Relaxed structures from a DFT study of the reaction N-H* + In(NMe2)3 → N-In(NMe2)2* + HNMe2 (first ligand exchange) on β-Si3N4(0001) with 6.0 NH2 and 6.0 NH per nm²

They can include metastable forms, forms that only their symmetry keeps from distorting, and reference structures, such as a clean host or a free molecule. Many lattices were held, and may come from another functional. Learned potentials proposed many of the starting structures, and made any amorphous part.

A slab (6 C, 63 H, 1 In, 72 N and 45 Si atoms), relaxed in r2SCAN+rVV10 with the first 60 atoms held:
187
Lattice="13.1581 0 0 -6.5791 11.3953 0 0 0 27.5" pbc="T T F"
H 10.907 0.976 6
H 6.859 1.361 6
H 1.971 1.461 6
H 4.328 4.775 6
H 0.28 5.159 6
H 8.55 5.26 6
H -2.251 8.573 6
H 6.859 8.958 6
H 1.971 9.058 6
H 4.546 1.866 6.36
H -0.657 2.727 6.36
H 9.268 3.005 6.359
H -2.033 5.664 6.36
H 5.922 6.525 6.36
H 2.69 6.803 6.359
H 4.546 9.463 6.36
H -0.657 10.323 6.36
H -3.89 10.602 6.359
N 8.772 0 7.197
Si 10.487 0.212 7.197
Si 7.731 1.378 7.197
Si 1.52 2.207 7.197
N -0.203 2.392 7.197
N 4.609 2.426 7.197
N 8.752 2.779 7.197
N 2.193 3.798 7.197
Si 3.908 4.011 7.197
Si 1.152 5.177 7.197
Si 8.099 6.006 7.197
N -1.97 6.225 7.197
N 6.376 6.19 7.197
N 2.173 6.577 7.197
N -4.386 7.597 7.197
Si -2.672 7.809 7.197
Si 7.731 8.975 7.197
Si 1.52 9.804 7.197
N -0.203 9.989 7.197
N 4.609 10.023 7.197
N -4.406 10.375 7.197
N 4.386 0 8.649
N 10.985 1.02 8.649
N 1.97 1.372 8.649
N 6.782 1.406 8.649
Si 5.059 1.591 8.649
Si -1.152 2.42 8.649
Si 9.251 3.586 8.649
N -2.193 3.798 8.649
N 4.406 4.818 8.649
N 0.203 5.205 8.649
N 8.549 5.171 8.649
Si -1.52 5.39 8.649
Si 5.427 6.218 8.649
Si 2.672 7.384 8.649
N 4.386 7.597 8.649
N -2.173 8.617 8.649
N 1.97 8.969 8.649
N 6.782 9.003 8.649
Si 5.059 9.188 8.649
Si -1.152 10.017 8.649
Si -3.908 11.183 8.649
N 8.77 0.001 10.117
Si 10.489 0.207 10.101
Si 7.739 1.392 10.1
Si 1.505 2.207 10.103
N -0.219 2.393 10.096
N 4.616 2.409 10.097
N 8.759 2.794 10.095
N 2.193 3.797 10.127
Si 3.913 3.995 10.101
Si 1.158 5.186 10.101
Si 8.088 6.007 10.1
N -1.96 6.213 10.095
N 6.362 6.189 10.094
N 2.182 6.587 10.091
N -4.385 7.597 10.124
Si -2.664 7.798 10.103
Si 7.74 8.985 10.101
Si 1.506 9.808 10.09
N -0.219 9.985 10.1
N 4.613 10.011 10.1
N -4.399 10.39 10.096
N 10.971 1.021 11.547
Si 2.674 7.395 11.546
N 1.969 8.975 11.537
N 1.958 1.379 11.556
N 6.796 1.414 11.553
Si 5.079 1.584 11.56
Si -1.165 2.411 11.558
Si 9.249 3.604 11.557
N 4.41 4.796 11.554
N 0.217 5.221 11.557
N 8.533 5.177 11.553
Si -1.502 5.392 11.559
Si 5.418 6.198 11.552
N 4.392 7.591 11.647
N -2.174 8.6 11.557
N 6.798 9.003 11.558
Si 5.079 9.182 11.553
Si -1.161 9.995 11.567
Si -3.909 11.202 11.557
N -2.191 3.805 11.651
N -2.187 11.39 11.658
N -0.16 2.406 12.942
N 4.585 2.452 12.947
N 8.746 2.738 12.938
N 6.425 6.206 12.935
N -2.002 6.263 12.943
N 2.188 6.52 12.937
N 4.591 10.07 12.931
N -4.413 10.335 12.942
Si 10.49 0.243 13.024
Si 7.728 1.369 13.013
Si 1.537 2.208 13.022
Si 3.902 4.015 13.018
Si 1.144 5.159 13.02
Si 8.122 6.002 13.019
Si -2.676 7.83 13.031
Si 7.74 8.96 13.011
Si 1.542 9.84 12.969
N -0.15 9.969 12.954
N 8.784 0.007 13.122
N 2.196 3.799 13.171
N 8.769 7.592 13.161
H 4.177 1.822 13.64
H 9.499 2.689 13.627
H -0.51 3.06 13.643
H -2.401 5.629 13.636
H 2.974 6.411 13.583
H -3.642 10.271 13.613
H 6.023 6.795 13.659
H -0.515 10.579 13.687
H 4.953 9.641 13.777
H 1.738 7.975 14.319
H 3.077 8.877 14.35
N 2.116 1.393 14.429
N 4.327 4.932 14.419
N 0.157 5.107 14.435
N 8.678 5.187 14.431
N -2.32 8.738 14.441
N 2.06 8.946 14.413
N 10.862 1.095 14.458
N 6.783 1.264 14.454
N 6.765 8.975 14.465
H 1.846 0.431 14.574
H 6.131 2.015 14.641
H 8.384 4.237 14.602
H 5.308 5.069 14.622
H -0.502 5.865 14.562
H 11.815 1.327 14.695
H -1.391 8.891 14.834
H 6.576 9.893 14.852
H 7.135 8.39 15.204
H -2.966 8.539 15.195
H 10.288 0.82 15.26
H 7.375 1.084 15.26
H 2.074 1.929 15.286
H 3.809 4.704 15.257
H 0.677 4.944 15.288
H 8.727 5.733 15.28
H 4.213 7.734 15.799
H -0.962 11.273 16.505
In 1.678 9.48 16.568
N -0.393 9.26 16.716
H 4.553 10.447 16.785
C 4.052 7.528 16.864
H -2.287 10.166 16.856
N 2.644 11.34 16.897
H 4.328 6.469 17.022
H -1.849 7.768 17.049
H -0.166 7.213 17.144
C -1.23 10.384 17.085
N 2.684 7.763 17.259
H 7.485 1.034 17.409
C -0.833 8.049 17.381
H 4.795 8.124 17.434
C 3.986 11.131 17.427
H 11.12 0.689 17.463
C 8.522 0.905 17.736
H 9.012 1.891 17.685
H -1.188 10.64 18.16
H -0.881 8.139 18.482
H 4.004 10.716 18.452
C 2.514 7.44 18.66
H 8.492 0.624 18.805
H 2.738 6.375 18.849
H 1.482 7.616 18.981
H 3.176 8.019 19.334

A slab (4 C, 56 H, 1 In, 71 N and 45 Si atoms), relaxed in r2SCAN+rVV10 with the first 60 atoms held:
177
Lattice="13.1581 0 0 -6.5791 11.3953 0 0 0 27.5" pbc="T T F"
H 10.907 0.976 6
H 6.859 1.361 6
H 1.971 1.461 6
H 4.328 4.775 6
H 0.28 5.159 6
H 8.55 5.26 6
H -2.251 8.573 6
H 6.859 8.958 6
H 1.971 9.058 6
H 4.546 1.866 6.36
H -0.657 2.727 6.36
H 9.269 3.005 6.359
H -2.033 5.664 6.36
H 5.922 6.525 6.36
H 2.689 6.803 6.359
H 4.546 9.463 6.36
H -0.657 10.323 6.36
H -3.89 10.602 6.359
N 8.772 0 7.197
Si 10.487 0.212 7.197
Si 7.731 1.379 7.197
Si 1.52 2.207 7.197
N -0.203 2.392 7.197
N 4.609 2.426 7.197
N 8.752 2.779 7.197
N 2.193 3.798 7.197
Si 3.908 4.011 7.197
Si 1.152 5.177 7.197
Si 8.099 6.006 7.197
N -1.97 6.225 7.197
N 6.376 6.191 7.197
N 2.173 6.577 7.197
N -4.386 7.597 7.197
Si -2.672 7.809 7.197
Si 7.731 8.975 7.197
Si 1.52 9.804 7.197
N -0.203 9.989 7.197
N 4.609 10.023 7.197
N -4.406 10.375 7.197
N 4.386 0 8.649
N 10.985 1.02 8.649
N 1.97 1.372 8.649
N 6.783 1.406 8.649
Si 5.059 1.591 8.649
Si -1.152 2.42 8.649
Si 9.251 3.586 8.649
N -2.193 3.799 8.649
N 4.406 4.818 8.649
N 0.203 5.205 8.649
N 8.549 5.171 8.649
Si -1.52 5.389 8.649
Si 5.427 6.218 8.649
Si 2.672 7.384 8.649
N 4.386 7.597 8.649
N -2.173 8.617 8.649
N 1.97 8.969 8.649
N 6.782 9.003 8.649
Si 5.059 9.188 8.649
Si -1.152 10.017 8.649
Si -3.908 11.183 8.649
Si 10.494 0.193 10.1
Si 7.74 1.386 10.092
Si 1.506 2.208 10.105
N -0.22 2.393 10.088
N 4.614 2.412 10.094
N 8.751 2.794 10.093
N 2.195 3.799 10.124
Si 3.913 4 10.101
Si 1.161 5.187 10.098
Si 8.087 6.007 10.103
N -1.96 6.217 10.093
N 6.363 6.186 10.095
N 2.188 6.583 10.087
N -4.381 7.597 10.139
Si -2.66 7.804 10.106
Si 7.738 8.985 10.104
Si 1.504 9.799 10.102
N -0.221 9.993 10.103
N 4.626 10.007 10.098
N -4.398 10.387 10.098
N 2.192 11.393 10.126
N 6.789 1.42 11.545
Si 5.067 1.579 11.545
Si -1.182 2.411 11.536
N 0.215 5.216 11.548
Si -1.501 5.38 11.546
Si 2.675 7.392 11.546
N 1.972 8.966 11.541
N 10.984 0.998 11.551
N 1.944 1.383 11.563
Si 9.238 3.604 11.553
N 10.951 3.802 11.627
N 4.431 4.78 11.562
N 8.527 5.178 11.563
Si 5.424 6.197 11.56
N 4.394 7.585 11.646
N -2.162 8.608 11.568
N 6.803 9.002 11.562
Si 5.079 9.175 11.561
Si -1.134 10.014 11.597
Si -3.918 11.208 11.554
N 4.382 0.001 11.652
N -0.201 2.444 12.913
N 8.758 2.713 12.937
N -2.013 6.24 12.933
N 6.431 6.222 12.946
N 2.197 6.482 12.912
N 4.571 10.036 12.946
N -4.402 10.316 12.928
Si 10.487 0.213 13.017
Si 7.754 1.33 12.969
Si 1.476 2.206 13.038
N 4.555 2.428 12.95
Si 3.886 4.011 13.018
Si 1.149 5.137 13.009
Si 8.123 6.011 13.029
Si -2.673 7.81 13.003
Si 7.726 8.964 13.031
Si 1.522 9.777 13.015
N -0.155 10.036 12.973
N 2.194 3.774 13.149
N -4.371 7.606 13.211
N 2.201 11.376 13.166
H 4.159 1.783 13.633
H 9.538 2.632 13.595
H -0.539 3.114 13.604
H -2.439 5.605 13.611
H 2.961 6.421 13.588
H 6.084 6.904 13.623
H 4.1 9.417 13.614
H -3.939 10.631 13.772
H 6.048 2.133 14.317
H 1.921 7.922 14.323
N 10.907 1.126 14.425
N 6.733 1.382 14.418
N 4.33 4.901 14.424
N 0.164 5.047 14.418
N 8.698 5.172 14.426
N 2.118 8.916 14.384
N 6.733 8.902 14.435
N 1.68 1.408 14.529
H 11.877 1.385 14.549
H 8.421 4.205 14.532
N -2.038 8.54 14.512
H 1.082 0.59 14.596
H 5.303 5.134 14.564
H -0.521 5.758 14.618
H 6.008 9.595 14.555
H -1.127 8.106 14.673
In -0.925 10.702 14.837
H 2.607 1.128 14.887
H 7.304 1.565 15.241
H 0.613 4.687 15.249
H 10.521 0.749 15.282
H 3.877 4.615 15.282
H 8.609 5.682 15.295
H -2.635 8.252 15.285
H 7.182 8.655 15.306
H 1.688 9.259 15.254
N 3.962 0.233 15.741
H -3.914 9.958 15.745
H 8.502 0.036 16.098
H 5 2.021 16.191
N 0.343 10.099 16.45
C -3.547 10.737 16.421
C 4.331 1.298 16.665
H -4.43 11.3 16.764
C 1.326 11.042 16.932
H 3.431 1.851 16.982
H -1.045 8.712 17.209
H -3.118 10.243 17.31
H 7.481 0.512 17.485
H 4.826 0.933 17.583
C -0.305 9.44 17.562
H 2.033 10.553 17.623
H 0.427 8.885 18.173
H -0.83 10.129 18.253

A slab (4 C, 56 H, 1 In, 71 N and 45 Si atoms), relaxed in r2SCAN+rVV10 with the first 60 atoms held:
177
Lattice="13.1581 0 0 -6.5791 11.3953 0 0 0 27.5" pbc="T T F"
H 10.907 0.976 6
H 6.859 1.361 6
H 1.971 1.461 6
H 4.328 4.775 6
H 0.28 5.159 6
H 8.55 5.26 6
H -2.251 8.573 6
H 6.859 8.958 6
H 1.971 9.058 6
H 4.546 1.866 6.36
H -0.657 2.727 6.36
H 9.269 3.005 6.359
H -2.033 5.664 6.36
H 5.922 6.525 6.36
H 2.689 6.803 6.359
H 4.546 9.463 6.36
H -0.657 10.323 6.36
H -3.89 10.602 6.359
N 8.772 0 7.197
Si 10.487 0.212 7.197
Si 7.731 1.379 7.197
Si 1.52 2.207 7.197
N -0.203 2.392 7.197
N 4.609 2.426 7.197
N 8.752 2.779 7.197
N 2.193 3.798 7.197
Si 3.908 4.011 7.197
Si 1.152 5.177 7.197
Si 8.099 6.006 7.197
N -1.97 6.225 7.197
N 6.376 6.191 7.197
N 2.173 6.577 7.197
N -4.386 7.597 7.197
Si -2.672 7.809 7.197
Si 7.731 8.975 7.197
Si 1.52 9.804 7.197
N -0.203 9.989 7.197
N 4.609 10.023 7.197
N -4.406 10.375 7.197
N 4.386 0 8.649
N 10.985 1.02 8.649
N 1.97 1.372 8.649
N 6.783 1.406 8.649
Si 5.059 1.591 8.649
Si -1.152 2.42 8.649
Si 9.251 3.586 8.649
N -2.193 3.799 8.649
N 4.406 4.818 8.649
N 0.203 5.205 8.649
N 8.549 5.171 8.649
Si -1.52 5.389 8.649
Si 5.427 6.218 8.649
Si 2.672 7.384 8.649
N 4.386 7.597 8.649
N -2.173 8.617 8.649
N 1.97 8.969 8.649
N 6.782 9.003 8.649
Si 5.059 9.188 8.649
Si -1.152 10.017 8.649
Si -3.908 11.183 8.649
Si 10.493 0.194 10.098
Si 7.74 1.385 10.091
Si 1.507 2.208 10.105
N -0.219 2.395 10.088
N 4.615 2.411 10.097
N 8.75 2.794 10.093
N 2.194 3.799 10.124
Si 3.913 3.999 10.102
Si 1.161 5.187 10.099
Si 8.085 6.007 10.102
N -1.96 6.218 10.093
N 6.361 6.186 10.096
N 2.187 6.583 10.089
N -4.382 7.596 10.137
Si -2.66 7.804 10.104
Si 7.739 8.985 10.103
Si 1.503 9.8 10.1
N -0.222 9.993 10.104
N 4.625 10.007 10.097
N -4.396 10.387 10.099
N 2.193 11.393 10.122
N 10.986 1.003 11.546
N 6.791 1.415 11.546
Si -1.182 2.415 11.534
Si -1.501 5.383 11.547
Si 2.672 7.393 11.549
N 1.973 8.967 11.536
N 1.947 1.383 11.563
Si 5.069 1.58 11.55
Si 9.237 3.605 11.552
N 10.949 3.805 11.627
N 4.426 4.781 11.563
N 0.215 5.216 11.55
N 8.524 5.177 11.562
Si 5.42 6.197 11.561
N 4.392 7.586 11.648
N -2.166 8.61 11.564
N 6.802 9.001 11.559
Si 5.079 9.176 11.559
Si -1.132 10.011 11.602
Si -3.915 11.206 11.556
N 4.385 0 11.66
N -0.203 2.444 12.912
N 8.755 2.716 12.937
N -2.017 6.244 12.933
N 6.424 6.218 12.949
N 2.182 6.499 12.922
N 4.584 10.042 12.944
N -4.4 10.312 12.928
Si 10.494 0.216 13.011
Si 7.761 1.326 12.965
Si 1.475 2.205 13.037
N 4.57 2.432 12.959
Si 3.887 4.011 13.023
Si 1.148 5.141 13.013
Si 8.116 6.008 13.027
Si -2.687 7.812 12.994
Si 7.721 8.964 13.029
Si 1.529 9.78 13.007
N -0.151 10.019 12.98
N 2.21 11.375 13.146
N 2.193 3.774 13.154
N -4.382 7.602 13.202
H 9.536 2.632 13.593
H -0.54 3.113 13.604
H -2.451 5.61 13.606
H 2.94 6.448 13.604
H 6.08 6.902 13.624
H 4.101 9.425 13.607
H 4.189 1.787 13.65
H -3.92 10.605 13.771
N 10.894 1.129 14.425
N 6.774 1.349 14.441
H 6.115 2.126 14.4
N 4.324 4.908 14.429
N 0.159 5.051 14.419
N 8.697 5.172 14.423
H 1.926 7.984 14.45
N 6.733 8.901 14.437
N 2.17 8.964 14.384
N 1.67 1.388 14.52
H 8.428 4.203 14.527
N -2.074 8.552 14.503
H 1.07 0.571 14.561
H 11.863 1.38 14.574
H 5.297 5.142 14.569
H -0.544 5.748 14.607
H 6.008 9.594 14.555
H -1.176 8.099 14.677
H 2.598 1.086 14.855
In -0.911 10.683 14.856
H 7.391 1.482 15.242
H 1.893 9.45 15.245
H 10.483 0.75 15.271
H 3.874 4.61 15.285
H 0.593 4.686 15.255
H 8.606 5.68 15.293
H -2.68 8.269 15.27
H 7.19 8.666 15.306
N 3.994 0.284 15.735
H -3.794 9.954 15.906
H 4.928 2.166 16.02
H 0.27 7.962 16.131
C 4.25 1.478 16.53
N 0.335 10.042 16.475
C -3.457 10.805 16.506
H 3.307 2.025 16.698
H -4.363 11.349 16.82
C 0.174 8.684 16.951
H 7.055 0.588 17.287
H -2.986 10.41 17.424
H 4.678 1.262 17.523
H -0.792 8.492 17.46
C 0.369 10.942 17.609
H 0.962 8.429 17.681
H 1.228 10.714 18.264
H -0.533 10.894 18.25

A slab (4 C, 56 H, 1 In, 71 N and 45 Si atoms), relaxed in r2SCAN+rVV10 with the first 60 atoms held:
177
Lattice="13.1581 0 0 -6.5791 11.3953 0 0 0 27.5" pbc="T T F"
H 10.907 0.976 6
H 6.859 1.361 6
H 1.971 1.461 6
H 4.328 4.775 6
H 0.28 5.159 6
H 8.55 5.26 6
H -2.251 8.573 6
H 6.859 8.958 6
H 1.971 9.058 6
H 4.546 1.866 6.36
H -0.657 2.727 6.36
H 9.269 3.005 6.359
H -2.033 5.664 6.36
H 5.922 6.525 6.36
H 2.689 6.803 6.359
H 4.546 9.463 6.36
H -0.657 10.323 6.36
H -3.89 10.602 6.359
N 8.772 0 7.197
Si 10.487 0.212 7.197
Si 7.731 1.379 7.197
Si 1.52 2.207 7.197
N -0.203 2.392 7.197
N 4.609 2.426 7.197
N 8.752 2.779 7.197
N 2.193 3.798 7.197
Si 3.908 4.011 7.197
Si 1.152 5.177 7.197
Si 8.099 6.006 7.197
N -1.97 6.225 7.197
N 6.376 6.191 7.197
N 2.173 6.577 7.197
N -4.386 7.597 7.197
Si -2.672 7.809 7.197
Si 7.731 8.975 7.197
Si 1.52 9.804 7.197
N -0.203 9.989 7.197
N 4.609 10.023 7.197
N -4.406 10.375 7.197
N 4.386 0 8.649
N 10.985 1.02 8.649
N 1.97 1.372 8.649
N 6.783 1.406 8.649
Si 5.059 1.591 8.649
Si -1.152 2.42 8.649
Si 9.251 3.586 8.649
N -2.193 3.799 8.649
N 4.406 4.818 8.649
N 0.203 5.205 8.649
N 8.549 5.171 8.649
Si -1.52 5.389 8.649
Si 5.427 6.218 8.649
Si 2.672 7.384 8.649
N 4.386 7.597 8.649
N -2.173 8.617 8.649
N 1.97 8.969 8.649
N 6.782 9.003 8.649
Si 5.059 9.188 8.649
Si -1.152 10.017 8.649
Si -3.908 11.183 8.649
Si 10.493 0.194 10.098
Si 7.74 1.385 10.091
Si 1.507 2.208 10.105
N -0.219 2.395 10.087
N 4.615 2.411 10.097
N 8.751 2.794 10.093
N 2.194 3.799 10.125
Si 3.913 3.999 10.102
Si 1.16 5.187 10.099
Si 8.085 6.007 10.102
N -1.959 6.218 10.093
N 6.361 6.186 10.096
N 2.188 6.583 10.089
N -4.382 7.596 10.136
Si -2.66 7.804 10.103
Si 7.739 8.985 10.103
Si 1.504 9.8 10.1
N -0.222 9.993 10.105
N 4.625 10.008 10.096
N -4.396 10.387 10.099
N 2.193 11.393 10.122
N 10.986 1.004 11.545
N 6.79 1.415 11.547
Si -1.182 2.416 11.533
Si -1.501 5.384 11.548
Si 2.672 7.393 11.549
N 1.974 8.967 11.535
N 1.947 1.383 11.563
Si 5.069 1.58 11.551
Si 9.237 3.605 11.552
N 10.949 3.806 11.628
N 4.426 4.781 11.564
N 0.215 5.217 11.551
N 8.523 5.177 11.562
Si 5.42 6.197 11.561
N 4.392 7.586 11.648
N -2.167 8.61 11.564
N 6.801 9.001 11.558
Si 5.079 9.176 11.559
Si -1.132 10.01 11.602
Si -3.915 11.206 11.556
N 4.385 0 11.66
N -0.202 2.446 12.911
N 8.755 2.716 12.937
N -2.016 6.247 12.934
N 6.423 6.216 12.949
N 2.183 6.499 12.922
N 4.584 10.043 12.943
N -4.401 10.311 12.928
Si 10.494 0.217 13.009
Si 7.76 1.327 12.966
Si 1.475 2.205 13.037
N 4.57 2.432 12.96
Si 3.888 4.011 13.023
Si 1.148 5.141 13.014
Si 8.115 6.007 13.027
Si -2.69 7.813 12.993
Si 7.72 8.963 13.028
Si 1.53 9.781 13.006
N -0.151 10.016 12.98
N 2.21 11.376 13.145
N 2.194 3.774 13.155
N -4.384 7.601 13.199
H 9.538 2.631 13.592
H -0.539 3.115 13.603
H -2.452 5.612 13.607
H 2.943 6.446 13.604
H 6.08 6.902 13.624
H 4.101 9.426 13.605
H 4.19 1.787 13.652
H -3.926 10.61 13.772
N 10.896 1.132 14.422
N 6.774 1.347 14.443
H 6.115 2.125 14.403
N 4.325 4.908 14.429
N 0.16 5.052 14.42
N 8.699 5.172 14.422
N 6.732 8.901 14.436
N 2.179 8.966 14.381
N 1.667 1.388 14.52
H 8.435 4.201 14.526
H 1.934 7.987 14.452
N -2.09 8.558 14.504
H 1.064 0.573 14.562
H 11.864 1.386 14.564
H 5.298 5.142 14.568
H -0.543 5.748 14.607
H 6.006 9.595 14.553
H -1.204 8.095 14.705
H 2.595 1.084 14.855
In -0.917 10.681 14.852
H 7.39 1.477 15.244
H 1.909 9.454 15.242
H 10.491 0.754 15.27
H 3.876 4.612 15.285
H 0.594 4.688 15.256
H 8.611 5.678 15.294
H -2.717 8.297 15.262
H 7.187 8.666 15.306
N 3.991 0.288 15.731
H -3.829 9.979 15.881
H 4.955 2.152 16.044
H 0.281 7.954 16.066
C 4.245 1.48 16.531
N 0.314 10.023 16.472
C -3.464 10.807 16.496
H 3.308 2.047 16.668
H -4.352 11.36 16.84
C 0.186 8.649 16.909
H 6.974 0.552 17.332
H -0.769 8.424 17.428
H -2.983 10.379 17.395
H 4.634 1.257 17.538
H 0.99 8.385 17.618
C 0.312 10.895 17.629
H 1.168 10.674 18.288
H -0.597 10.809 18.257

A slab (4 C, 56 H, 1 In, 71 N and 45 Si atoms), relaxed in r2SCAN+rVV10 with the first 60 atoms held:
177
Lattice="13.1581 0 0 -6.5791 11.3953 0 0 0 27.5" pbc="T T F"
H 10.907 0.976 6
H 6.859 1.361 6
H 1.971 1.461 6
H 4.328 4.775 6
H 0.28 5.159 6
H 8.55 5.26 6
H -2.251 8.573 6
H 6.859 8.958 6
H 1.971 9.058 6
H 4.546 1.866 6.36
H -0.657 2.727 6.36
H 9.268 3.005 6.359
H -2.033 5.664 6.36
H 5.922 6.525 6.36
H 2.69 6.803 6.359
H 4.546 9.463 6.36
H -0.657 10.323 6.36
H -3.89 10.602 6.359
N 8.772 0 7.197
Si 10.487 0.212 7.197
Si 7.731 1.378 7.197
Si 1.52 2.207 7.197
N -0.203 2.392 7.197
N 4.609 2.426 7.197
N 8.752 2.779 7.197
N 2.193 3.798 7.197
Si 3.908 4.011 7.197
Si 1.152 5.177 7.197
Si 8.099 6.006 7.197
N -1.97 6.225 7.197
N 6.376 6.19 7.197
N 2.173 6.577 7.197
N -4.386 7.597 7.197
Si -2.672 7.809 7.197
Si 7.731 8.975 7.197
Si 1.52 9.804 7.197
N -0.203 9.989 7.197
N 4.609 10.023 7.197
N -4.406 10.375 7.197
N 4.386 0 8.649
N 10.985 1.02 8.649
N 1.97 1.372 8.649
N 6.782 1.406 8.649
Si 5.059 1.591 8.649
Si -1.152 2.42 8.649
Si 9.251 3.586 8.649
N -2.193 3.798 8.649
N 4.406 4.818 8.649
N 0.203 5.205 8.649
N 8.549 5.171 8.649
Si -1.52 5.39 8.649
Si 5.427 6.218 8.649
Si 2.672 7.384 8.649
N 4.386 7.597 8.649
N -2.173 8.617 8.649
N 1.97 8.969 8.649
N 6.782 9.003 8.649
Si 5.059 9.188 8.649
Si -1.152 10.017 8.649
Si -3.908 11.183 8.649
Si 10.493 0.194 10.098
Si 7.74 1.385 10.091
Si 1.507 2.208 10.106
N -0.219 2.395 10.088
N 4.615 2.411 10.097
N 8.751 2.794 10.093
N 2.194 3.798 10.125
Si 3.913 3.999 10.102
Si 1.16 5.187 10.099
Si 8.085 6.007 10.102
N -1.959 6.218 10.093
N 6.361 6.186 10.096
N 2.187 6.582 10.089
N -4.382 7.596 10.137
Si -2.66 7.805 10.104
Si 7.739 8.985 10.103
Si 1.504 9.8 10.1
N -0.221 9.992 10.105
N 4.625 10.007 10.097
N -4.397 10.387 10.099
N 2.193 11.393 10.122
N 10.987 1.003 11.546
N 6.791 1.414 11.547
Si -1.181 2.415 11.535
Si -1.501 5.383 11.548
Si 2.672 7.392 11.549
N 1.974 8.967 11.535
N 1.947 1.383 11.564
Si 5.069 1.58 11.551
Si 9.237 3.604 11.552
N 10.95 3.805 11.629
N 4.426 4.781 11.564
N 0.215 5.216 11.551
N 8.523 5.177 11.562
Si 5.419 6.197 11.561
N 4.392 7.586 11.648
N -2.167 8.61 11.564
N 6.801 9.001 11.559
Si 5.079 9.176 11.559
Si -1.132 10.011 11.602
Si -3.915 11.206 11.557
N 4.385 0 11.66
N -0.202 2.445 12.913
N 8.755 2.715 12.937
N -2.018 6.245 12.934
N 6.422 6.217 12.949
N 2.184 6.498 12.922
N 4.585 10.042 12.944
N -4.401 10.312 12.928
Si 10.495 0.216 13.011
Si 7.761 1.325 12.965
Si 1.477 2.205 13.038
N 4.571 2.431 12.96
Si 3.889 4.01 13.024
Si 1.149 5.141 13.013
Si 8.115 6.007 13.027
Si -2.69 7.812 12.994
Si 7.72 8.964 13.029
Si 1.53 9.78 13.006
N -0.15 10.017 12.98
N 2.211 11.374 13.146
N 2.194 3.775 13.156
N -4.384 7.602 13.201
H 9.537 2.631 13.593
H -0.537 3.117 13.603
H -2.453 5.611 13.606
H 2.944 6.445 13.602
H 6.079 6.902 13.623
H 4.101 9.425 13.606
H 4.191 1.787 13.653
H -3.922 10.606 13.771
N 10.896 1.13 14.423
N 6.779 1.344 14.444
H 6.119 2.121 14.407
N 4.325 4.906 14.43
N 0.159 5.053 14.419
N 8.694 5.172 14.425
H 1.934 7.982 14.445
N 6.734 8.902 14.437
N 2.174 8.963 14.382
N 1.673 1.389 14.522
H 8.426 4.203 14.527
N -2.083 8.554 14.503
H 1.072 0.572 14.566
H 11.864 1.389 14.564
H 5.298 5.139 14.572
H -0.545 5.75 14.602
H 6.008 9.595 14.556
H -1.192 8.094 14.691
H 2.601 1.089 14.858
In -0.91 10.677 14.856
H 7.397 1.477 15.242
H 1.897 9.445 15.245
H 10.495 0.75 15.273
H 3.874 4.609 15.285
H 0.594 4.696 15.258
H 8.597 5.679 15.295
H -2.699 8.285 15.267
H 7.19 8.664 15.307
N 4.002 0.291 15.734
H -3.813 9.98 15.897
H 4.946 2.169 16.018
H 0.278 7.941 16.088
C 4.269 1.481 16.531
N 0.324 10.013 16.475
C -3.447 10.812 16.507
H 3.329 2.031 16.707
C 0.179 8.645 16.924
H -4.334 11.365 16.854
H 7.045 0.545 17.319
H -0.784 8.432 17.433
H -2.961 10.388 17.406
H 4.703 1.261 17.52
H 0.972 8.382 17.644
C 0.356 10.894 17.625
H 1.213 10.653 18.277
H -0.548 10.838 18.263
